Computed values

amorphous InGaZnO4 of low density (5.53 g/cm³), O atom (bonded to 1 In, 1 Ga and 1 Zn at 1.79 to 2.10 Å), defect-free, quenched sample 8 | r²SCAN with semicore states (remark: such values missed their lab check; a learned potential made the glass) | quadrupole coupling C_Q of ¹⁷O: 4.13 MHz